Calculations on In4Ge4Te3S (Pm, No. 6) with PET-OMat-S+D3(BJ) (machine-learned potential) yield a G_H of 17.06 GPa, a VRH-averaged elastic modulus E of 42.99 GPa and a polycrystalline Poisson's ratio ν (Hill average) of 0.260.

Calculations on ScPt2Hg (P4/mmm, No. 123) with DFT (r2SCAN) (remark: doubtful: differences from other cells or methods may come from unequal k-meshes, smearings or other settings) yield a G_H of 44.50 GPa, a VRH-averaged elastic modulus E of 122.4 GPa, an elastic stiffness constant C11 of 203.3 GPa, an elastic stiffness constant C12 of 142.9 GPa, an elastic stiffness constant C13 of 136.6 GPa and an elastic stiffness constant C33 of 238.8 GPa.

With vdW-DF-cx, we obtain for Au2TeBr6 (R-3, No. 148) a G_H of 6.04 GPa, a VRH-averaged elastic modulus E of 16.89 GPa, an elastic stiffness constant C11 of 40.98 GPa, an elastic stiffness constant C12 of 33.64 GPa and an elastic stiffness constant C13 of 18.91 GPa.

With PET-OMAD-S (machine-learned potential), we obtain for CdZn3S3Se (Pmm2) a G_H of 27.47 GPa, a VRH-averaged elastic modulus E of 72.66 GPa, a polycrystalline Poisson's ratio ν (Hill average) of 0.323, a polycrystalline P-wave velocity of 4.715 km s⁻¹, a transverse wave speed c_T in a polycrystalline solid of 2.413 km s⁻¹ and a Debye temperature derived from elastic moduli of 290.4 K.

Calculations on Mg2AgAu3Cd10 (Cm, No. 8) with PET-MAD-S 1.6 (machine-learned potential) yield a G_H of 24.12 GPa, a VRH-averaged elastic modulus E of 64.62 GPa, a polycrystalline Poisson's ratio ν (Hill average) of 0.340, a polycrystalline P-wave velocity of 3.215 km s⁻¹, a transverse wave speed c_T in a polycrystalline solid of 1.584 km s⁻¹ and a Debye temperature derived from elastic moduli of 194.4 K.

Calculations on TiNBr (R-3m, No. 166) (keeping the ZrNBr lattice) with MACE-MPA-0+D3(BJ) (machine-learned potential) yield a G_H of 13.67 GPa, a VRH-averaged elastic modulus E of 33.19 GPa, an elastic stiffness constant C11 of 71.03 GPa, an elastic stiffness constant C12 of 33.73 GPa, an elastic stiffness constant C33 of 13.49 GPa and an elastic stiffness constant C44 of 10.85 GPa.

With PET-OMAD-S (machine-learned potential), we obtain for Ti2BAs (Cmcm, No. 63) a G_H of 95.10 GPa, a VRH-averaged elastic modulus E of 227.3 GPa, a polycrystalline Poisson's ratio ν (Hill average) of 0.195, a polycrystalline P-wave velocity of 6.659 km s⁻¹, a transverse wave speed c_T in a polycrystalline solid of 4.098 km s⁻¹ and a Debye temperature derived from elastic moduli of 568.1 K.

With DFT (PBEsol), we obtain for TlLaIn2Cl6 (R3, No. 146) a G_H of 2.86 GPa, a VRH-averaged elastic modulus E of 8.02 GPa, an elastic stiffness constant C11 of 25.14 GPa, an elastic stiffness constant C12 of 20.84 GPa and an elastic stiffness constant C13 of 12.10 GPa.

Calculations on Cr3Mo5 (Im-3m, No. 229) with SevenNet-l3i5 (machine-learned potential) yield a G_H of 44.31 GPa, a VRH-averaged elastic modulus E of 124.9 GPa, an elastic stiffness constant C11 of 291.9 GPa, an elastic stiffness constant C12 of 199.7 GPa, an elastic stiffness constant C44 of 43.17 GPa and a polycrystalline Poisson's ratio ν (Hill average) of 0.410.

With PET-OMAD-S (machine-learned potential), we obtain for Pd3Cd (Pm-3m) a G_H of 37.63 GPa, a VRH-averaged elastic modulus E of 104.6 GPa, an elastic stiffness constant C11 of 175.5 GPa, an elastic stiffness constant C12 of 148.4 GPa, an elastic stiffness constant C44 of 72.41 GPa and a polycrystalline Poisson's ratio ν (Hill average) of 0.389.

Calculations on YbMnIn5 (P4/mmm, No. 123) with MACE-MPA-0 (machine-learned potential) yield a G_H of 24.63 GPa, a VRH-averaged elastic modulus E of 62.57 GPa, an elastic stiffness constant C11 of 74.81 GPa, an elastic stiffness constant C12 of 21.72 GPa, an elastic stiffness constant C13 of 34.42 GPa and an elastic stiffness constant C33 of 79.93 GPa.

Calculations on Cr4AlGa (P4/nmm, No. 129) with PET-OMat-S (machine-learned potential) yield a G_H of 90.98 GPa, a VRH-averaged elastic modulus E of 212.1 GPa, an elastic stiffness constant C11 of 203.5 GPa, an elastic stiffness constant C12 of 37.52 GPa, an elastic stiffness constant C13 of 65.22 GPa and an elastic stiffness constant C33 of 213.0 GPa.